Calculations on the (0001) surface of Fe3Si in P63/mmc (4.1 Å film) with PBEsol+DMFT yield a computed electronic band gap of 0.00 eV. As measured, bulk Fe3Si (Fm-3m) has a band gap of 0 eV (metallic, no gap).
With GGA-PBEsol, we obtain for orthorhombic Ti3Rh2NiGaAl2 in Amm2, orthorhombic (remark: doubtful: the average over energy may be far from the value at the Fermi level itself, and can even change the other way) a DOS within ~0.4 eV of EF of 0.573 states/eV per atom.
Calculations on the (101) surface plane of tetragonal Tl2SeI4 in I4/mmm, tetragonal (film thickness 11.7 Å) with HSE yield a computed lowest direct band-gap energy E_dir of 2.248 eV.
Calculations on triclinic Rb2Mn3O4 in P-1, triclinic with HSE (remark: not the ground state) yield an a of 6.009 angstrom, a b lattice parameter of 6.683 angstrom and a cell length c of 8.533 angstrom.